PBEsol run on trigonal ordered Cs0.5Rb0.5Cl in P-3m1, No. 164 finished: bulk modulus B_0 = 15 GPa
SevenNet-l3i5 (machine-learned potential) run on rhombohedral Cd2Li4PbSn in R-3m, No. 166 finished: bulk modulus B_0 = 31 GPa
PET-OMat-S (machine-learned potential) run on Ta2Nb2WC5 in Imm2 finished: bulk modulus B_0 = 315 GPa
PBEsol run on cubic FNaO3 in P2_13, No. 198 finished: bulk modulus B_0 = 28 GPa
r2SCAN run on trigonal HgMgO3Zn in P3m1, No. 156 finished: bulk modulus B_0 = 117 GPa
PBEsol run on ThNi4Al8 in I4/mmm finished: bulk modulus B_0 = 135 GPa
PET-MAD-S 1.6 (machine-learned potential) run on monoclinic GaS10Sb4V in Cm, No. 8 finished: bulk modulus B_0 = 25 GPa
PET-OMat-S (machine-learned potential) run on orthorhombic AlCoCu in Pmmm, No. 47 finished: bulk modulus B_0 = 122 GPa